Calculated properties

At the LDA level, FrInTe2 (P63/mmc) shows an average electron effective mass of 0.27 m0.

According to PBEsol, Al2InGa2As5 (Cm) has an average electron effective mass of 0.05 m0.

According to LDA, Mg3HgTeSe3 (R3m) has an average electron effective mass of 0.12 m0.

At the r2SCAN+rVV10 level, InScS2 (R3m) shows an average electron effective mass of 0.34 m0.

At the r2SCAN+D3(BJ) level, GaB3N2P2 (Imm2) shows an average electron effective mass of 0.59 m0.

According to r²SCAN, SrRaSeTe (R3m) has an average electron effective mass of 0.40 m0.

According to LDA, In2AlGaSe4 (P1) (remark: doubtful: it relaxed to a cell whose proportions differ from the given one's by over 8%) has an average electron effective mass of 0.24 m0.

At the r²SCAN level, KN3 (R-3m) shows an average electron effective mass of 1.05 m0.

At the HSE06 level, Zn2Hg3Te5 (I-4m2) shows an average electron effective mass of 0.05 m0.

At the PBEsol level, ZnAlPTe (R3m) shows an average electron effective mass of 0.34 m0.

At the PBEsol level, Na2CsSbS4 (I-42m) (remark: doubtful) shows an average electron effective mass of 0.94 m0.

According to LAK, AlScYN3 (P3m1) (uniaxial strain ε = -2% along [0001]) has an average electron effective mass of 0.33 m0.

According to mBEEF, Al2TeSe (R3m) (remark: doubtful) has an average electron effective mass of 0.47 m0.

At the MGGAC level, CdRb2F4 (I4/mmm) shows an average electron effective mass of 0.53 m0.

At the r²SCAN level, Zn3Hg3SeS3Te2 (Cm) shows an average electron effective mass of 0.06 m0.

At the SG4 level, Ca2MgCdO4 (Cmmm) shows an average electron effective mass of 0.25 m0.